{"formula": "crystalline tungsten carbide on alumina, with 2 interfacial O atoms per nm²", "xc": "r2SCAN meta-GGA", "remark": "a learned potential made the glass", "electrode work function (WF) after interface cleavage [eV]": 5.187, "unrelaxed W_ad [J/m^2]": 1.950}
{"formula": "crystalline copper on alumina, with 4.5 interfacial O atoms per nm²", "xc": "r2SCAN meta-GGA", "remark": "a learned potential made the glass", "electrode work function (WF) after interface cleavage [eV]": 5.884, "unrelaxed W_ad [J/m^2]": 2.884}
{"formula": "BiLa on alumina", "xc": "r2SCAN meta-GGA", "remark": "a learned potential made the glass", "electrode work function (WF) after interface cleavage [eV]": 2.671, "unrelaxed W_ad [J/m^2]": 1.832}
{"formula": "Be3Tl on zirconia", "xc": "r2SCAN meta-GGA", "remark": "a learned potential made the glass", "electrode work function (WF) after interface cleavage [eV]": 4.109, "unrelaxed W_ad [J/m^2]": 2.564}
{"formula": "largely disordered La3Mo on hafnium silicate, with 2 interfacial O atoms per nm²", "xc": "r2SCAN meta-GGA", "remark": "a learned potential made the glass", "electrode work function (WF) after interface cleavage [eV]": 2.651, "unrelaxed W_ad [J/m^2]": 3.155}
{"formula": "crystalline Hf3NbN4 on zirconia, with 4.5 interfacial O atoms per nm²", "xc": "r2SCAN meta-GGA", "remark": "a learned potential made the glass", "electrode work function (WF) after interface cleavage [eV]": 5.819}
{"formula": "crystalline NbTaC2 on amorphous HfO2 with 7 O/nm² between them", "xc": "r2SCAN meta-GGA", "remark": "a learned potential made the glass", "electrode work function (WF) after interface cleavage [eV]": 5.375}
{"formula": "largely disordered thallium on zirconia, with 4.5 interfacial O atoms per nm²", "xc": "r2SCAN meta-GGA", "remark": "a learned potential made the glass", "electrode work function (WF) after interface cleavage [eV]": 4.683}
{"formula": "Pd3Mn on amorphous Al2O3", "xc": "r2SCAN meta-GGA", "remark": "a learned potential made the glass", "electrode work function (WF) after interface cleavage [eV]": 4.705, "unrelaxed W_ad [J/m^2]": 1.131}
{"formula": "largely disordered Ir3Tl on zirconia, with 7 interfacial O atoms per nm²", "xc": "r2SCAN meta-GGA", "remark": "a learned potential made the glass", "electrode work function (WF) after interface cleavage [eV]": 4.571}
{"formula": "Ni3Ir on alumina", "xc": "r2SCAN meta-GGA", "remark": "a learned potential made the glass", "electrode work function (WF) after interface cleavage [eV]": 4.421, "unrelaxed W_ad [J/m^2]": 1.653}
{"formula": "W3Ni on hafnium oxide", "xc": "r2SCAN meta-GGA", "remark": "a learned potential made the glass", "electrode work function (WF) after interface cleavage [eV]": 4.303, "unrelaxed W_ad [J/m^2]": 2.783}
{"formula": "AlRu on amorphous HfO2", "xc": "r2SCAN meta-GGA", "remark": "a learned potential made the glass", "electrode work function (WF) after interface cleavage [eV]": 4.184, "unrelaxed W_ad [J/m^2]": 2.473}
{"formula": "indium on hafnium silicate", "xc": "r2SCAN meta-GGA", "remark": "a learned potential made the glass", "electrode work function (WF) after interface cleavage [eV]": 3.933, "unrelaxed W_ad [J/m^2]": 0.204}
{"formula": "Mg3Ti on amorphous HfO2", "xc": "r2SCAN meta-GGA", "remark": "a learned potential made the glass", "electrode work function (WF) after interface cleavage [eV]": 3.470}
{"formula": "crystalline W3Zr on hafnium oxide, with 4.5 interfacial O atoms per nm²", "xc": "r2SCAN meta-GGA", "remark": "a learned potential made the glass", "electrode work function (WF) after interface cleavage [eV]": 4.467, "unrelaxed W_ad [J/m^2]": 3.727}
{"formula": "crystalline rhenium on alumina, with 2 interfacial O atoms per nm²", "xc": "r2SCAN meta-GGA", "remark": "a learned potential made the glass", "electrode work function (WF) after interface cleavage [eV]": 5.091, "unrelaxed W_ad [J/m^2]": 1.331}
{"formula": "crystalline Nb3ZrN4 on amorphous HfO2", "xc": "r2SCAN meta-GGA", "remark": "a learned potential made the glass", "electrode work function (WF) after interface cleavage [eV]": 2.617, "unrelaxed W_ad [J/m^2]": 2.285}
{"formula": "Os on amorphous Al2O3", "xc": "r2SCAN meta-GGA", "remark": "a learned potential made the glass", "electrode work function (WF) after interface cleavage [eV]": 4.915, "unrelaxed W_ad [J/m^2]": 1.654}
{"formula": "crystalline HfZr on amorphous Al2O3 with 7 O/nm² between them", "xc": "r2SCAN meta-GGA", "remark": "a learned potential made the glass", "electrode work function (WF) after interface cleavage [eV]": 3.805, "unrelaxed W_ad [J/m^2]": 2.364}
{"formula": "largely disordered LuPd on hafnium oxide, with 4.5 interfacial O atoms per nm²", "xc": "r2SCAN meta-GGA", "remark": "a learned potential made the glass", "electrode work function (WF) after interface cleavage [eV]": 3.977}
{"formula": "largely disordered BaMo on zirconia", "xc": "r2SCAN meta-GGA", "remark": "a learned potential made the glass", "electrode work function (WF) after interface cleavage [eV]": 2.489, "unrelaxed W_ad [J/m^2]": 3.388}
{"formula": "crystalline Zr3NbN4 on hafnium silicate, with 4.5 interfacial O atoms per nm²", "xc": "r2SCAN meta-GGA", "remark": "a learned potential made the glass", "electrode work function (WF) after interface cleavage [eV]": 4.881}
{"formula": "crystalline W3TaC4 on zirconia", "xc": "r2SCAN meta-GGA", "remark": "a learned potential made the glass", "electrode work function (WF) after interface cleavage [eV]": 3.934, "unrelaxed W_ad [J/m^2]": 2.022}